Relaxed structures from a DFT study of a Si vacancy near the interface of Si4O5N2 on Si(001)

They can include metastable forms and reference structures, such as a clean host or a free molecule. Learned potentials proposed many of the starting structures, and made any amorphous part.

A periodic cell (H6N22O54Si153, charge +1, net moment 1 μB), relaxed in r2SCAN:
235
Lattice="11.5491 0 0 0 11.5491 0 -0.5436 -0.5228 28.8671" pbc="T T T"
O 10.913 7.304 0.171
O 3.298 11.344 0.333
O 0.392 11.37 0.313
Si 10.297 11.436 0.506
Si 9.299 3.855 0.579
O 5.145 6.036 0.606
Si 4.94 11.263 0.633
Si 2.193 3.569 0.672
Si 4.567 7.547 0.663
Si 5.192 3.292 0.842
Si 9.468 7.46 1.011
Si 2.265 7.604 1.022
Si 1.841 11.369 1.133
Si 9.551 1.804 1.827
O 5.538 8.084 1.859
Si 1.782 5.542 2.035
Si 9.541 9.595 1.966
Si 5.462 5.248 2.052
Si 5.473 1.467 2.154
Si 9.372 5.531 2.239
Si 1.825 1.843 2.254
Si 5.519 9.677 2.299
Si 1.806 9.438 2.388
Si 7.57 1.74 3.281
Si 11.336 1.88 3.434
Si 7.38 5.622 3.429
Si 11.39 5.578 3.446
Si 7.603 9.671 3.399
Si 3.635 5.577 3.519
Si 11.323 9.476 3.524
Si 3.683 1.741 3.65
Si 3.672 9.584 3.753
Si 7.477 7.63 4.716
Si 11.339 -0.083 4.802
Si 7.561 -0.049 4.833
Si 7.474 3.672 4.755
Si 11.332 7.521 4.828
Si 3.674 3.706 4.934
Si 11.35 3.727 4.888
Si 3.676 7.531 4.888
Si 3.617 -0.085 5.069
Si 5.634 -0.104 6.237
Si 9.45 -0.085 6.214
Si 5.616 3.696 6.236
Si 9.38 3.731 6.199
Si 1.712 7.558 6.202
Si 5.617 7.578 6.199
Si 9.38 7.56 6.153
Si 1.642 -0.093 6.272
Si 1.721 3.707 6.26
Si 9.408 9.501 7.535
Si 1.692 1.802 7.632
Si 5.592 1.787 7.608
Si 9.417 1.812 7.598
Si 1.715 5.658 7.6
Si 5.615 5.653 7.573
Si 9.375 5.673 7.576
Si 1.679 9.496 7.555
Si 5.585 9.503 7.57
Si 3.648 1.775 8.94
Si 3.667 5.67 8.943
Si 11.321 5.666 8.947
Si 3.616 9.52 8.893
Si 7.496 9.517 8.938
Si 11.324 9.508 8.922
Si 7.492 1.782 8.971
Si 11.332 1.802 8.979
Si 7.479 5.684 8.994
Si 3.617 -0.145 10.307
Si 11.336 -0.141 10.331
Si 3.659 3.706 10.272
Si 7.497 3.715 10.29
Si 11.344 3.725 10.306
Si 3.615 7.634 10.296
Si 7.439 7.643 10.349
Si 11.33 7.619 10.302
Si 7.466 -0.14 10.355
Si 1.746 3.694 11.638
Si 5.574 3.746 11.635
Si 9.411 3.664 11.634
Si 9.403 7.617 11.64
Si 1.723 -0.157 11.71
Si 5.502 -0.133 11.714
Si 9.409 -0.138 11.693
Si 1.704 7.592 11.693
Si 5.477 7.768 11.728
Si 9.448 5.629 12.863
Si 5.509 5.747 12.871
Si 5.542 1.808 13.012
Si 1.731 5.61 12.98
Si 1.727 1.781 13.054
Si 9.44 1.771 13.071
Si 1.715 9.496 13.138
Si 9.348 9.504 13.067
Si 5.397 9.664 13.317
Si 7.488 5.8 14.069
Si -0.239 5.438 14.258
Si 3.675 5.73 14.318
Si 7.461 1.785 14.37
Si 3.656 1.926 14.381
Si -0.268 9.415 14.384
Si -0.176 1.71 14.454
Si 7.463 9.608 14.52
Si 3.394 9.612 14.867
Si 7.311 3.889 15.326
Si -0.149 7.367 15.524
Si 7.501 7.558 15.636
Si 3.597 3.849 15.735
Si -0.078 -0.258 15.788
Si -0.275 3.604 15.842
Si 3.687 7.488 15.928
Si 7.748 -0.013 15.96
H 2.678 0.99 16.526
Si 2.079 11.172 16.733
Si 9.073 3.878 16.761
Si 5.592 4.458 16.826
Si 9.485 7.097 16.788
Si 1.651 6.842 16.93
Si 1.689 4.353 17.048
Si 5.749 6.811 16.989
N 9.29 5.443 17.418
Si 9.8 -0.07 17.478
Si 6.034 -0.073 17.565
O 8.325 2.808 17.838
O 1.345 7.799 18.235
O 5.381 10.115 18.15
O 5.994 3.941 18.38
N 9.81 7.63 18.425
O 10.243 1.123 18.518
N 5.751 1.314 18.5
O 2.045 3.647 18.497
O 6.279 6.985 18.541
O 9.509 10.226 18.46
Si 6.943 2.667 18.673
Si 9.725 6.003 18.954
Si 1.904 -0.154 19.224
Si 9.434 8.926 19.435
O 11.15 5.416 19.454
O 3.444 8.626 19.501
Si 4.441 9.899 19.538
N 3.606 -0.14 19.592
Si 1.827 8.319 19.675
Si 4.568 1.272 19.847
N 1.106 1.406 19.785
Si 7.164 7.06 19.904
Si 10.927 1.294 20
Si 1.963 2.982 19.972
N 7.838 8.667 20.008
N 1.228 9.947 20.018
N 8.505 5.917 20.128
O 7.406 2.358 20.176
N 3.513 2.483 20.567
O 1.405 7.044 20.673
O 7.568 -0.298 20.782
Si 0.471 5.651 20.814
O 10.42 9.016 20.77
O 5.454 9.681 20.763
O 10.668 -0.027 20.879
O 10.231 2.471 20.884
O 1.336 4.22 20.921
H 6.177 6.851 20.963
Si 7.056 9.735 21.071
Si -0.037 10.179 21.174
Si 7.08 1.181 21.277
N 5.393 1.127 21.391
Si 9.04 5.632 21.738
N 10.78 5.847 22.029
H 2.913 0.508 22.094
Si 3.893 1.597 22.108
O 8.669 4.126 22.196
Si 9.325 2.655 22.254
O 8.078 1.616 22.464
O 8.117 6.685 22.556
O 7.336 9.264 22.6
O 0.607 10.373 22.654
Si 7.247 7.807 23.327
O 5.656 7.434 23.371
O 10.243 2.456 23.556
O 3.953 2.053 23.665
Si 10.977 6.158 23.726
H 1.195 4.648 23.798
O 10.817 7.744 24.068
Si 1.039 10.886 24.167
N 0.873 5.454 24.319
O 3.242 8.094 24.339
O 2.544 -0.069 24.38
H 7.085 4.366 24.356
O 9.649 5.534 24.449
O 0.079 0.55 24.617
Si 4.721 7.515 24.696
Si 3.596 1.043 24.944
Si 10.52 1.671 24.944
N 7.85 7.751 24.925
N 0.892 9.482 25.122
N 7.117 4.953 25.178
Si 8.395 6.083 25.327
Si 10.917 8.756 25.345
O 4.938 0.286 25.434
O 4.611 6.029 25.375
O 9.802 9.919 25.433
Si 2.211 8.501 25.547
O 9.229 0.927 25.581
N 5.391 8.624 25.829
O 11.026 2.786 25.985
Si 1.354 5.55 25.979
Si 7.072 8.839 26.041
N 7.285 10.562 26.03
O 3.035 1.953 26.154
Si 5.739 5.146 26.177
O 1.817 7.078 26.216
Si 8.915 11.027 26.241
O 2.482 4.47 26.404
Si 5.948 -0.072 26.673
O 10.89 7.914 26.719
O 2.969 9.382 26.658
N 5.101 3.676 26.807
Si 3.406 3.293 27.033
N 0.01 5.258 27.023
N 8.877 6.157 26.95
Si 4.463 9.108 27.182
O 6.504 1.307 27.324
Si -0.392 3.618 27.361
O 6.298 6.043 27.422
Si 10.465 6.516 27.436
O 7.469 8.387 27.556
O 9.237 11.038 27.834
Si 6.081 2.761 27.947
N 5.103 10.548 27.892
Si 7.632 6.8 27.954
O 0.72 2.834 28.22
O 4.383 7.896 28.231
O 9.882 3.593 28.32
O 7.426 3.468 28.497
H 1.202 7.327 28.534
N 3.187 2.998 28.747

A periodic cell (H6N22O54Si153, charge +1, net moment 1 μB), relaxed in r2SCAN:
235
Lattice="11.5491 0 0 0 11.5491 0 -0.5436 -0.5228 28.8671" pbc="T T T"
O 10.921 7.311 0.177
O 0.399 11.384 0.32
O 3.306 11.36 0.34
Si 10.304 11.444 0.509
Si 9.306 3.865 0.579
O 5.144 6.046 0.607
Si 4.95 11.274 0.629
Si 2.203 3.576 0.662
Si 4.572 7.56 0.665
Si 5.202 3.299 0.835
Si 9.475 7.471 1.011
Si 2.27 7.618 1.022
Si 1.849 11.383 1.137
Si 9.56 1.817 1.829
O 5.541 8.093 1.865
Si 5.468 5.256 2.047
Si 1.792 5.553 2.029
Si 9.551 9.606 1.967
Si 5.485 1.478 2.153
Si 9.378 5.542 2.239
Si 1.834 1.859 2.256
Si 5.529 9.689 2.296
Si 1.816 9.451 2.391
Si 7.581 1.754 3.28
Si 11.344 1.898 3.436
Si 7.387 5.637 3.425
Si 11.399 5.592 3.44
Si 7.613 9.684 3.396
Si 3.644 5.591 3.516
Si 11.332 9.492 3.525
Si 3.696 1.758 3.648
Si 3.684 9.601 3.752
Si 7.487 7.644 4.713
Si 11.348 -0.065 4.803
Si 7.571 -0.035 4.83
Si 7.484 3.689 4.751
Si 11.344 7.535 4.824
Si 3.688 3.723 4.932
Si 11.36 3.749 4.89
Si 3.69 7.547 4.883
Si 3.631 -0.068 5.067
Si 9.392 7.574 6.149
Si 5.648 -0.085 6.236
Si 9.458 -0.066 6.213
Si 5.633 3.718 6.235
Si 9.387 3.755 6.197
Si 1.725 7.573 6.194
Si 5.63 7.595 6.196
Si 1.655 -0.072 6.267
Si 1.735 3.728 6.258
Si 1.696 9.515 7.541
Si 9.412 9.516 7.53
Si 1.71 1.823 7.629
Si 5.612 1.809 7.605
Si 9.422 1.834 7.592
Si 1.732 5.68 7.598
Si 5.631 5.675 7.573
Si 9.372 5.698 7.583
Si 5.603 9.521 7.565
Si 3.669 1.808 8.933
Si 3.687 5.689 8.94
Si 11.332 5.659 8.933
Si 3.632 9.542 8.88
Si 7.508 9.535 8.947
Si 11.341 9.521 8.904
Si 7.507 1.812 8.974
Si 11.344 1.834 8.964
Si 7.482 5.722 9.014
Si 3.664 -0.12 10.284
Si 11.321 -0.123 10.297
Si -0.189 3.737 10.318
Si 3.678 3.733 10.275
Si 7.508 3.749 10.293
Si 11.299 7.625 10.265
Si 3.644 7.662 10.283
Si 7.493 -0.116 10.35
Si 7.418 7.687 10.393
Si 1.768 3.695 11.648
Si 9.422 3.681 11.635
Si 5.59 3.799 11.638
Si 1.709 7.533 11.627
Si 1.751 -0.081 11.651
Si 5.538 -0.068 11.713
Si 9.433 -0.122 11.704
Si 9.412 7.636 11.654
Si 5.443 7.849 11.8
Si 1.467 9.498 12.841
Si 9.454 5.644 12.868
Si 5.503 5.795 12.889
Si 5.581 1.874 13.005
Si 1.738 5.603 13
Si 1.759 1.796 13.079
Si 9.447 1.793 13.07
Si 9.382 9.519 13.081
Si 5.413 9.821 13.401
Si 7.491 5.824 14.07
Si -0.236 5.438 14.264
Si -0.172 1.712 14.443
Si 3.717 1.788 14.426
Si 7.489 1.753 14.391
Si 3.677 5.693 14.351
Si -0.204 9.421 14.452
Si 7.511 9.671 14.587
Si 7.327 3.889 15.289
Si 3.981 11.247 15.535
Si -0.125 7.348 15.551
Si 7.517 7.575 15.64
Si -0.111 -0.222 15.82
Si -0.276 3.6 15.842
Si 3.609 3.785 15.753
Si 3.724 7.397 16.012
Si 7.702 0.015 16.079
Si 9.063 3.863 16.752
Si 5.619 4.42 16.815
Si 9.488 7.083 16.804
Si 1.949 -0.065 16.9
H 2.129 1.433 16.897
Si 1.666 6.838 16.975
Si 5.795 6.774 17.008
Si 1.694 4.328 17.066
Si 5.655 -0.093 17.286
N 9.299 5.423 17.427
Si 9.742 -0.057 17.489
O 8.306 2.741 17.753
O 5.395 10.069 18.18
O 6.038 3.908 18.349
O 1.338 7.792 18.27
N 5.662 1.298 18.399
N 9.805 7.616 18.434
O 10.253 1.118 18.531
O 2.002 3.647 18.528
O 9.518 10.211 18.459
Si 6.913 2.558 18.591
O 6.303 6.925 18.556
Si 9.73 5.988 18.967
Si 1.893 -0.129 19.31
Si 9.422 8.92 19.439
O 11.161 5.415 19.468
O 3.438 8.621 19.531
Si 4.461 9.889 19.53
N 3.599 -0.154 19.597
Si 1.831 8.327 19.709
Si 4.566 1.272 19.784
N 1.087 1.418 19.872
Si 7.174 7.036 19.925
Si 10.908 1.293 20.025
Si 1.952 2.982 20.011
N 7.833 8.641 20.018
O 7.435 2.272 20.084
N 8.517 5.9 20.144
N 1.219 9.95 20.055
N 3.51 2.476 20.557
O 1.401 7.051 20.704
O 7.588 -0.336 20.795
Si 0.475 5.654 20.833
O 10.406 9.007 20.778
O 5.441 9.661 20.792
O 10.637 -0.032 20.897
O 10.209 2.479 20.893
O 1.344 4.232 20.955
H 6.182 6.822 20.977
Si 7.042 9.715 21.072
Si 7.085 1.152 21.227
Si -0.063 10.176 21.19
N 5.403 1.125 21.332
Si 9.043 5.622 21.753
N 10.78 5.842 22.045
H 2.943 0.48 22.085
Si 3.914 1.578 22.07
O 8.654 4.125 22.221
Si 9.299 2.649 22.257
O 8.047 1.62 22.436
O 8.123 6.674 22.575
O 7.338 9.251 22.606
O 0.575 10.376 22.675
Si 7.249 7.801 23.332
O 5.659 7.422 23.381
O 3.977 2.034 23.634
O 10.215 2.441 23.561
Si 10.981 6.159 23.735
H 1.249 4.697 23.781
O 10.817 7.746 24.078
Si 1.033 10.894 24.174
N 0.881 5.464 24.329
O 3.243 8.097 24.348
O 2.54 -0.065 24.378
H 7.09 4.374 24.361
O 9.663 5.533 24.471
O 0.081 0.558 24.642
Si 4.723 7.518 24.7
Si 3.605 1.047 24.918
Si 10.512 1.674 24.95
N 7.853 7.751 24.934
N 0.894 9.488 25.133
N 7.123 4.957 25.186
Si 8.401 6.087 25.333
Si 10.92 8.76 25.35
O 4.939 0.285 25.432
O 4.612 6.035 25.389
O 9.804 9.923 25.442
O 9.227 0.932 25.6
Si 2.213 8.509 25.554
N 5.394 8.629 25.832
O 11.014 2.799 25.986
Si 1.363 5.56 25.985
Si 7.076 8.842 26.043
N 7.288 10.565 26.034
O 3.049 1.966 26.129
Si 5.745 5.154 26.181
O 1.825 7.088 26.233
Si 8.916 11.029 26.247
O 2.489 4.48 26.413
Si 5.951 -0.066 26.666
O 10.893 7.922 26.728
O 2.973 9.392 26.665
N 5.109 3.682 26.808
Si 3.415 3.295 27.021
N 0.018 5.267 27.029
N 8.882 6.161 26.96
Si 4.468 9.117 27.181
O 6.509 1.311 27.321
Si -0.387 3.627 27.359
O 6.302 6.045 27.433
Si 10.47 6.523 27.44
O 7.47 8.394 27.562
O 9.237 11.038 27.843
Si 6.091 2.766 27.94
N 5.109 10.558 27.893
Si 7.636 6.808 27.956
O 0.728 2.838 28.214
O 4.392 7.911 28.239
O 9.899 3.607 28.336
O 7.437 3.47 28.495
H 1.205 7.348 28.537
N 3.197 2.996 28.74

A periodic cell (H6N22O54Si153, charge +2), relaxed in r2SCAN:
235
Lattice="11.5491 0 0 0 11.5491 0 -0.5436 -0.5228 28.8671" pbc="T T T"
O 10.912 7.3 0.173
O 3.296 11.333 0.342
O 0.39 11.361 0.32
Si 10.296 11.432 0.504
Si 9.297 3.851 0.574
O 5.143 6.029 0.608
Si 4.939 11.257 0.633
Si 2.191 3.564 0.674
Si 4.566 7.541 0.663
Si 5.189 3.287 0.841
Si 9.466 7.454 1.008
Si 2.263 7.597 1.02
Si 1.838 11.361 1.137
Si 9.548 1.8 1.825
O 5.533 8.075 1.865
Si 1.779 5.537 2.037
Si 9.536 9.588 1.965
Si 5.46 5.241 2.051
Si 5.47 1.462 2.155
Si 9.371 5.524 2.237
Si 1.821 1.837 2.257
Si 5.516 9.668 2.301
Si 1.8 9.426 2.392
Si 7.567 1.733 3.278
Si 11.331 1.873 3.433
Si 7.378 5.614 3.427
Si 11.386 5.571 3.445
Si 7.601 9.662 3.4
Si 3.632 5.57 3.519
Si 11.314 9.468 3.526
Si 3.68 1.734 3.649
Si 3.667 9.575 3.754
Si 7.473 7.62 4.717
Si 7.557 -0.057 4.831
Si 7.47 3.664 4.752
Si 11.326 7.51 4.831
Si 11.332 11.458 4.802
Si 3.669 3.699 4.931
Si 11.344 3.72 4.887
Si 3.672 7.521 4.889
Si 3.612 11.455 5.068
Si 5.629 -0.113 6.233
Si 9.442 -0.092 6.214
Si 5.611 3.688 6.232
Si 9.373 3.722 6.198
Si 1.706 7.551 6.201
Si 5.612 7.57 6.198
Si 9.371 7.551 6.16
Si 1.637 -0.101 6.269
Si 1.715 3.7 6.256
Si 9.4 9.494 7.535
Si 1.684 1.795 7.628
Si 5.587 1.778 7.602
Si 9.41 1.806 7.598
Si 1.708 5.648 7.598
Si 5.608 5.642 7.571
Si 9.364 5.657 7.585
Si 1.673 9.488 7.553
Si 5.58 9.494 7.567
Si 3.641 1.765 8.93
Si 3.661 5.667 8.937
Si 11.317 5.661 8.947
Si 3.612 9.511 8.888
Si 7.487 9.508 8.936
Si 11.317 9.503 8.918
Si 7.481 1.77 8.968
Si 11.325 1.794 8.976
Si 7.459 5.672 9.004
Si 3.609 -0.152 10.298
Si 11.324 -0.148 10.328
Si 3.649 3.692 10.26
Si 7.484 3.692 10.3
Si 11.327 3.714 10.305
Si 3.611 7.626 10.294
Si 7.434 7.635 10.35
Si 11.323 7.613 10.297
Si 7.461 -0.148 10.352
Si 1.741 3.716 11.625
Si 5.543 3.742 11.643
Si 9.398 3.659 11.641
Si 9.398 7.614 11.638
Si 1.717 -0.173 11.698
Si 5.49 -0.154 11.705
Si 9.4 -0.144 11.694
Si 1.696 7.594 11.683
Si 5.472 7.765 11.726
Si 9.443 5.627 12.862
Si 5.51 5.743 12.873
Si 1.675 1.77 13.034
Si 5.551 1.767 13.03
Si 1.719 5.618 12.98
Si 9.425 1.765 13.071
Si 1.711 9.487 13.135
Si 9.344 9.499 13.065
Si 5.401 9.656 13.317
Si 7.487 5.802 14.073
Si 3.61 2.12 14.276
Si -0.247 5.441 14.261
Si 3.668 5.755 14.303
Si 7.462 1.782 14.399
Si 11.277 9.415 14.38
Si -0.202 1.713 14.467
Si 7.465 9.608 14.524
Si 3.39 9.605 14.86
Si 7.316 3.893 15.33
Si -0.154 7.371 15.522
Si 7.503 7.561 15.638
Si -0.062 -0.262 15.784
Si -0.281 3.612 15.846
Si 3.589 3.898 15.775
Si 3.689 7.49 15.939
Si 7.764 -0.021 15.973
H 2.716 0.998 16.392
Si 2.115 11.184 16.689
Si 9.074 3.884 16.772
Si 5.614 4.471 16.836
Si 9.486 7.101 16.794
Si 1.641 6.858 16.932
Si 5.757 6.824 17.001
Si 1.665 4.373 17.067
N 9.293 5.448 17.421
Si 9.822 -0.066 17.485
Si 6.065 -0.076 17.596
O 8.331 2.812 17.843
O 1.347 7.824 18.227
O 5.397 10.115 18.16
O 5.999 3.943 18.382
N 9.812 7.637 18.424
O 10.261 1.134 18.515
N 5.764 1.319 18.508
O 2.057 3.655 18.496
O 6.285 6.995 18.548
O 9.515 10.232 18.46
Si 6.953 2.672 18.685
Si 9.729 6.01 18.96
Si 1.925 -0.131 19.227
O 11.16 5.427 19.45
Si 9.441 8.933 19.439
O 3.45 8.635 19.498
Si 4.451 9.904 19.55
N 3.622 -0.131 19.593
Si 1.833 8.334 19.671
N 1.119 1.418 19.779
Si 4.581 1.282 19.86
Si 7.171 7.068 19.916
Si 10.939 1.306 20.004
Si 1.977 2.996 19.979
N 7.846 8.675 20.013
N 1.235 9.97 19.994
N 8.51 5.923 20.13
O 7.415 2.366 20.186
N 3.525 2.493 20.57
O 1.408 7.06 20.664
O 7.571 -0.292 20.781
Si 0.476 5.664 20.816
O 10.438 9.024 20.762
O 5.461 9.684 20.773
O 10.678 -0.017 20.877
O 10.243 2.482 20.884
O 1.347 4.235 20.916
H 6.179 6.859 20.967
Si 7.065 9.742 21.081
Si -0.024 10.191 21.168
Si 7.091 1.187 21.288
N 5.403 1.135 21.4
Si 9.045 5.638 21.744
N 10.786 5.854 22.028
H 2.919 0.521 22.094
Si 3.902 1.606 22.12
O 8.674 4.13 22.193
Si 9.337 2.663 22.259
O 8.095 1.618 22.469
O 8.12 6.695 22.551
O 7.346 9.271 22.607
O 0.632 10.372 22.641
Si 7.25 7.811 23.333
O 5.66 7.44 23.37
O 10.254 2.468 23.559
O 3.96 2.057 23.675
Si 10.98 6.159 23.729
H 1.177 4.63 23.809
O 10.82 7.744 24.07
Si 1.046 10.884 24.163
N 0.874 5.451 24.319
O 3.245 8.094 24.338
O 2.549 -0.068 24.378
H 7.086 4.361 24.358
O 9.647 5.534 24.441
O 0.078 0.545 24.598
Si 4.723 7.515 24.696
Si 10.527 1.669 24.943
N 7.853 7.75 24.929
Si 3.598 1.042 24.951
N 0.894 9.482 25.119
N 7.117 4.95 25.178
Si 8.395 6.08 25.327
Si 10.919 8.756 25.347
O 4.94 0.285 25.439
O 4.613 6.028 25.372
O 9.804 9.919 25.435
Si 2.212 8.499 25.546
O 9.234 0.927 25.579
N 5.393 8.621 25.832
O 11.041 2.777 25.986
Si 1.355 5.548 25.98
Si 7.074 8.837 26.046
N 7.287 10.561 26.033
O 3.033 1.949 26.16
Si 5.738 5.144 26.176
O 1.816 7.076 26.214
Si 8.917 11.028 26.24
O 2.48 4.468 26.408
Si 5.95 -0.074 26.677
O 10.892 7.913 26.722
O 2.969 9.379 26.66
N 5.099 3.674 26.809
Si 3.405 3.291 27.035
N 0.009 5.255 27.024
N 8.879 6.153 26.95
Si 4.464 9.104 27.182
O 6.507 1.304 27.329
Si -0.392 3.614 27.36
O 6.296 6.039 27.422
Si 10.465 6.514 27.436
O 7.471 8.384 27.561
O 9.239 11.04 27.834
Si 6.079 2.758 27.946
N 5.103 10.545 27.896
Si 7.631 6.795 27.952
O 0.713 2.831 28.229
O 4.383 7.896 28.237
O 9.874 3.585 28.311
O 7.418 3.469 28.506
H 1.198 7.322 28.534
N 3.184 2.994 28.75

A periodic cell (H6N22O54Si153, charge +2), relaxed in r2SCAN:
235
Lattice="11.5491 0 0 0 11.5491 0 -0.5436 -0.5228 28.8671" pbc="T T T"
O 10.922 7.313 0.183
O 0.401 11.381 0.324
O 3.31 11.361 0.345
Si 10.306 11.444 0.506
Si 9.306 3.866 0.578
O 5.147 6.045 0.607
Si 4.954 11.275 0.627
Si 2.205 3.574 0.659
Si 4.574 7.558 0.663
Si 5.205 3.298 0.832
Si 9.474 7.47 1.011
Si 2.271 7.615 1.018
Si 1.851 11.381 1.136
Si 9.56 1.816 1.827
O 5.54 8.092 1.867
Si 5.469 5.255 2.046
Si 1.791 5.551 2.026
Si 9.551 9.605 1.965
Si 5.49 1.479 2.154
Si 9.377 5.541 2.24
Si 1.835 1.858 2.255
Si 5.53 9.687 2.296
Si 1.817 9.446 2.389
Si 7.584 1.752 3.277
Si 11.345 1.895 3.431
Si 7.387 5.636 3.423
Si 11.399 5.589 3.436
Si 7.614 9.684 3.393
Si 3.643 5.589 3.512
Si 11.333 9.49 3.519
Si 3.698 1.756 3.644
Si 3.685 9.599 3.75
Si 7.484 3.687 4.748
Si 7.486 7.643 4.709
Si 11.351 -0.068 4.797
Si 7.573 -0.036 4.826
Si 11.345 7.532 4.818
Si 3.687 3.722 4.928
Si 11.36 3.745 4.886
Si 3.689 7.544 4.879
Si 3.632 -0.069 5.063
Si 9.393 7.57 6.141
Si 5.65 -0.087 6.23
Si 9.46 -0.071 6.205
Si 5.633 3.714 6.228
Si 9.388 3.751 6.192
Si 1.724 7.571 6.188
Si 5.63 7.593 6.19
Si 1.656 -0.075 6.261
Si 1.734 3.724 6.252
Si 1.696 9.512 7.534
Si 9.414 9.512 7.521
Si 1.709 1.819 7.621
Si 5.61 1.806 7.598
Si 9.424 1.827 7.585
Si 1.73 5.676 7.59
Si 5.629 5.671 7.564
Si 9.375 5.694 7.575
Si 5.601 9.518 7.557
Si 3.667 1.804 8.924
Si 3.685 5.684 8.928
Si 11.333 5.659 8.928
Si 3.632 9.54 8.871
Si 7.509 9.531 8.935
Si 11.341 9.522 8.898
Si 7.507 1.804 8.965
Si 11.342 1.828 8.956
Si 7.483 5.712 9
Si 3.656 -0.123 10.275
Si 7.493 -0.126 10.343
Si 11.32 -0.124 10.292
Si -0.191 3.732 10.305
Si 3.675 3.728 10.265
Si 7.511 3.739 10.281
Si 11.306 7.626 10.258
Si 3.639 7.655 10.267
Si 7.431 7.677 10.371
Si 1.744 -0.091 11.645
Si 1.762 3.687 11.635
Si 9.422 3.68 11.627
Si 5.592 3.774 11.622
Si 1.712 7.549 11.624
Si 9.417 7.643 11.645
Si 5.529 -0.08 11.701
Si 9.429 -0.117 11.701
Si 5.453 7.829 11.764
Si 9.463 5.648 12.853
Si 5.528 5.779 12.854
Si 1.524 9.502 12.872
Si 5.576 1.856 13.003
Si 1.717 5.604 12.972
Si 1.747 1.789 13.067
Si 9.439 1.8 13.069
Si 9.391 9.523 13.075
Si 5.436 9.776 13.355
Si 7.501 5.829 14.055
Si -0.237 5.439 14.264
Si 3.681 5.624 14.277
Si -0.179 1.708 14.441
Si 3.702 1.754 14.412
Si 7.476 1.757 14.398
Si -0.192 9.44 14.44
Si 7.514 9.692 14.572
Si 7.33 3.907 15.28
Si -0.134 7.363 15.533
Si 7.553 7.591 15.607
Si 3.947 11.247 15.576
Si 3.594 3.753 15.74
Si -0.124 -0.217 15.828
Si -0.299 3.6 15.832
Si 7.69 0.022 16.086
Si 3.747 7.097 16.113
Si 9.05 3.873 16.765
Si 5.597 4.416 16.807
Si 9.498 7.089 16.818
Si 1.921 -0.041 16.927
H 2.094 1.458 16.908
Si 1.608 6.837 17.003
Si 5.882 6.793 17.019
Si 1.68 4.299 17.063
Si 5.645 -0.092 17.299
N 9.301 5.431 17.435
Si 9.733 -0.049 17.498
O 8.29 2.754 17.759
O 5.39 10.065 18.185
O 6.015 3.909 18.332
O 1.334 7.817 18.275
N 5.656 1.302 18.406
N 9.805 7.624 18.441
O 10.246 1.128 18.535
O 1.996 3.646 18.526
O 9.512 10.216 18.462
Si 6.899 2.563 18.6
O 6.348 6.913 18.562
Si 9.735 5.995 18.981
Si 1.887 -0.12 19.331
O 11.173 5.431 19.465
O 3.437 8.624 19.53
Si 9.422 8.931 19.451
Si 4.459 9.894 19.541
N 3.595 -0.151 19.6
Si 1.831 8.339 19.727
Si 4.561 1.275 19.795
N 1.08 1.427 19.883
Si 10.899 1.301 20.034
Si 1.95 2.985 20.02
Si 7.193 7.04 19.956
N 7.834 8.649 20.031
O 7.417 2.291 20.093
N 1.219 9.958 20.069
N 8.527 5.901 20.157
N 3.509 2.482 20.558
O 1.404 7.056 20.705
O 7.581 -0.324 20.793
Si 0.477 5.661 20.842
O 10.409 9.011 20.783
O 5.44 9.664 20.798
O 10.631 -0.028 20.897
O 10.199 2.487 20.896
O 1.346 4.24 20.953
H 6.174 6.823 20.98
Si 7.041 9.727 21.084
Si 7.079 1.161 21.236
Si -0.067 10.185 21.205
N 5.396 1.127 21.34
Si 9.05 5.627 21.773
H 2.933 0.494 22.087
Si 3.91 1.586 22.081
N 10.786 5.846 22.051
O 8.652 4.132 22.232
Si 9.296 2.655 22.268
O 8.043 1.628 22.441
O 8.124 6.694 22.567
O 7.34 9.265 22.615
O 0.571 10.388 22.684
Si 7.251 7.813 23.341
O 5.663 7.431 23.382
O 3.976 2.042 23.642
O 10.219 2.442 23.563
Si 10.989 6.162 23.745
H 1.227 4.67 23.803
O 10.829 7.748 24.085
Si 1.035 10.902 24.186
N 0.886 5.463 24.333
O 3.246 8.104 24.348
O 2.544 -0.06 24.378
H 7.093 4.374 24.363
O 9.66 5.539 24.463
O 0.085 0.567 24.652
Si 4.724 7.522 24.701
Si 3.606 1.05 24.926
N 7.858 7.755 24.938
Si 10.513 1.68 24.957
N 0.896 9.495 25.14
N 7.124 4.961 25.186
Si 8.403 6.089 25.337
O 4.941 0.29 25.434
O 4.613 6.039 25.387
Si 10.924 8.766 25.357
O 9.807 9.928 25.44
O 9.227 0.938 25.602
Si 2.216 8.515 25.556
N 5.397 8.631 25.834
O 11.012 2.81 25.988
Si 1.367 5.564 25.99
Si 7.079 8.845 26.048
N 7.291 10.567 26.035
O 3.048 1.968 26.135
Si 5.745 5.158 26.18
O 1.824 7.093 26.232
Si 8.919 11.033 26.246
O 2.492 4.485 26.42
Si 5.955 -0.063 26.667
O 10.892 7.93 26.736
O 2.976 9.395 26.669
N 5.111 3.684 26.808
Si 3.418 3.298 27.023
N 0.021 5.273 27.034
N 8.886 6.162 26.962
Si 4.472 9.119 27.182
O 6.514 1.313 27.322
Si -0.385 3.633 27.362
O 6.303 6.048 27.432
Si 10.473 6.528 27.444
O 7.473 8.396 27.566
O 9.241 11.04 27.843
Si 6.095 2.768 27.936
N 5.113 10.56 27.894
Si 7.636 6.809 27.956
O 0.731 2.839 28.212
O 4.396 7.915 28.242
O 9.905 3.611 28.344
O 7.439 3.474 28.494
H 1.205 7.347 28.534
N 3.2 2.996 28.742
